Within optB88-vdW//r2SCAN+rVV10, the reaction O-H* + MoO2(acac)2 → O-MoO2(acac)* + Hacac (MoO2(acac)2 = bis(acetylacetonato)dioxomolybdenum) on TiN(111) ending in a complete oxygen layer at the would-be nitrogen sites, with every third O atom bonded to H (A = 1.62 nm² per cell) (remark: r2SCAN+rVV10 missed its lab check on barriers; a structure isn't fully relaxed; includes a rearrangement of the surface; other bonds change too; the path was followed in a higher electronic state) is found to have an activation barrier (from the adsorbed state) of 1.59 eV.

The reaction MoO2(acac)* + H2 → MoHO2* + Hacac on amorphous Si3N4 with 4.3 NH2 and 4.3 NH per nm², carrying the product of N-H* + MoO2(acac)2 → N-MoO2(acac)* + Hacac (A = 2.33 nm² per cell) was studied in r2SCAN+rVV10 (remark: not checked against measurements; its edge-sharing tetrahedra may be unusually reactive; one patch of a glass that a learned potential made; the precursor's own reaction is doubtful; the reference surface relaxed to a lower form; the slab has a lower form), where its activation barrier (from the adsorbed state) equals 1.37 eV, its transition-state energy (relative to the separated reactants) equals 1.31 eV, its reaction energy (from the separated reactants to the adsorbed products) equals 1.00 eV, its reaction energy (from the separated reactants to the separated products) equals 1.42 eV and its desorption energy of the gaseous product equals 0.43 eV.

Within rev-vdW-DF2//r2SCAN+rVV10, the reaction InCp → In* + C5H5* (InCp = (cyclopentadienyl)indium) on non-crystalline HfO2 with 6.7 surface OH groups per square nanometer (A = 1.19 nm² per cell) (remark: r2SCAN+rVV10 missed its lab check on barriers; one patch of a glass that a learned potential made) is found to have an activation barrier (from the adsorbed state) of 0.65 eV and a transition-state energy (relative to the separated reactants) of -0.06 eV.

The reaction O-H* + Zr(NMe2)4 → O-Zr(NMe2)3* + HNMe2 (Zr(NMe2)4 = tetrakis(dimethylamido)zirconium) on amorphous-like RuO2 layer on Ru(0001) with 3.8 surface OH per nm² (modelling Ru's native oxide) (A = 1.57 nm² per cell) was studied in rev-vdW-DF2//r2SCAN+rVV10 (remark: r2SCAN+rVV10 missed its lab check on barriers; includes a change of the surface's moments; includes a rearrangement of the surface; its electronic state is in doubt; one patch of a glass that a learned potential made), where its activation barrier (from the adsorbed state) equals 0.16 eV.

Within HSE06-D3(BJ)//r2SCAN+rVV10, the reaction O-H* + Hf(MeCp)2Me(OMe) → O-Hf(MeCp)2Me* + MeOH (Hf(MeCp)2Me(OMe) = methoxo(methyl)bis(methylcyclopentadienyl)hafnium) on Si(100)-(2×1) surface with one OH and one H per dimer and all OH groups aligned on one side of the row (A = 1.18 nm² per cell) (remark: r2SCAN+rVV10 missed its lab check on barriers) is found to have an activation barrier (from the adsorbed state) of 0.45 eV and a transition-state energy (relative to the separated reactants) of -0.66 eV.

Within rev-vdW-DF2//r2SCAN+rVV10, the reaction Ru(EtCp)2 → C14H17Ru* + H* (by C-H scission; Ru(EtCp)2 = bis(ethylcyclopentadienyl)ruthenium) on clean (100)-oriented TiC surface (A = 1.21 nm² per cell) (remark: r2SCAN+rVV10 missed its lab check on barriers; crowded by its periodic images) is found to have an activation barrier (from the adsorbed state) of 0.98 eV and a transition-state energy (relative to the separated reactants) of 0.13 eV.

Within optB88-vdW//r2SCAN+rVV10, the reaction C3H9Si* + H2 → C3H10Si + H* at a full inhibitor layer of (diethylamino)trimethylsilane (bound by SiMe3(NEt2) → C4H10N* + SiC3H9*; 1.3 per nm²) on clean Mo(110) (A = 1.54 nm² per cell) (remark: r2SCAN+rVV10 missed its lab check on layers' densities and losses; a barrierless path may exist; a lower path may exist; the saddle may be that of another motion) is found to have an activation barrier (from the adsorbed state) of 0.68 eV and a transition-state energy (relative to the separated reactants) of 0.57 eV.

Within optB88-vdW//r2SCAN+rVV10, the reaction Ge-H* + SiCl4 → Ge-SiCl3* + HCl on H-passivated Ge(100)-2×1 with each dimer atom bonded to one H (A = 1.28 nm² per cell) (remark: r2SCAN+rVV10 missed its lab check on barriers) is found to have an activation barrier (from the adsorbed state) of 1.59 eV and a transition-state energy (relative to the separated reactants) of 1.17 eV.